Calculated properties

r²SCAN predicts that an O atom (bonded to 1 In and 3 Zn; 3.14 Å from the defect) at interstitial H (charge +1; as a hydroxyl; nearest metals Zn at 2.5 Å, In at 2.6 Å, In at 2.6 Å, In at 3.3 Å and Zn at 3.4 Å) in amorphous multicomponent oxide with In, Ga and Zn cations in a mole ratio of 4:1:1 (remark: such values missed their lab check; a learned potential made the glass) has an oxygen-17 quadrupolar coupling C_Q of 1.79 MHz and a quadrupolar asymmetry parameter ηQ of 0.31.
RPBE on r²SCAN geometries gives Na at an Ru site in a-Ru50Ti50 (site-averaged) (remark: the same calculation in r2SCAN missed its lab check; a learned potential made the glass; some hops end in hardly any well; only 1 site gave a value; sites were chosen for an easy hop of the host's atom) a vacancy-hop activation energy relative to Ru self-diffusion (migration barrier difference minus binding energy) of -0.73 eV.
DD-PBE0 on HSE06 geometries gives the Al-Na pair (Al_Si–Na_i) in alpha-quartz silicon dioxide (charge -1, spin 1/2, about C1 symmetry, nucleus: Al with 4 O at 1.71 to 1.78 Å, part of the defect, 3.24 Å from the atom with the most spin) (remark: this charge is never the stable one; the isotropic part lacks core polarization) an a_iso(²⁷Al) of 0.56 MHz and an axial part b of the aluminum-27 hyperfine interaction (A∥ = A_iso + 2b) of -0.26 MHz.
r²SCAN gives Al on Zr's site in HfZrO4 (space group Pc) (polar orthorhombic phase, Hf and Zr in alternate (001) planes, charge -1, C1 symmetry, atom: the defect's Al, with 6 O as neighbours) an Einstein frequency along the stiffest axis (all other atoms fixed) of 371 1/cm, a middle principal Einstein frequency of the atom with the rest of the lattice held fixed of 339 1/cm, a lowest vibrational wavenumber from the single-atom partial Hessian (all other atoms frozen) of 328 1/cm and an ωE (stiffest axis, all other atoms clamped, 96-site cell, 1 k-point) of 370 1/cm.
PBEsol on HSE06 geometries gives the Al-Si pair (AlHf–SiHf) in ferroelectric orthorhombic hafnia (charge 0, spin 1/2, about C1 symmetry, nucleus: O with 1 Si at 1.67 Å and 2 Hf at 2.22 to 2.33 Å, 2.67 Å from the atom with the most spin) (remark: a lower, rearranged state exists; the electron may be partly the host's own) an isotropic ¹⁷O hyperfine constant A_iso of -1.56 MHz, a ¹⁷O anisotropic hfi parameter (A∥ − a)/2 of -3.53 MHz and a site spin magnetisation (Voronoi-cell integration) of 0.020 electrons.
r²SCAN gives an O atom (neighbours Ga at 1.80 Å (which has 4 O), Zn at 1.96 Å (4 O), In at 2.13 Å (5 O); 3.04 Å from the defect) at interstitial H (charge -1; as H on metal; nearest metals In at 1.7 Å, Ga at 2.5 Å, Ga at 3.1 Å, Ga at 3.1 Å and In at 3.2 Å) in amorphous multicomponent oxide with In, Ga and Zn cations in a mole ratio of 1:2:1 (remark: not checked against measurements; a learned potential made the glass; usually not the lowest form at this charge; without the cell's charged background, about 0.2 eV higher per unit of positive charge; with the core hole its sign may differ) a ΔEB(O 1s, initial state) with respect to the pristine-film O average of -0.37 eV and an O 1s binding energy shift without final-state effects, relative to the same atom in the absence of the defect of -0.49 eV.
RPBE//rev-vdW-DF2 gives Ni(CO)4_ad → Ni(CO)3_ad + CO_ad on I-precovered NiSi2(111) (Si-term., 5.2 I_ad/nm²) (surface cell area 1.15 nm²) (remark: only an estimate, as no saddle converged; it binds differently on the clean surface) a transition-state energy relative to that on the clean surface, both referenced to the gas phase of 1.42 eV.
CCSD(T)//ωB97X-D3(BJ) gives the protonolysis reaction GeCl2(OH)2(g) + H2O(g) → GeCl(OH)3(g) + HCl(g) (remark: the same calculation in ωB97M-V missed its lab check on activation energies; part of the path wasn't followed, so the barrier may be higher; its basis overbinds saddles with such heavy atoms, so the barrier is probably too low) an activation enthalpy ΔH‡ at 298 K for the singlet pathway from isolated reactants of 51.4 kJ mol⁻¹.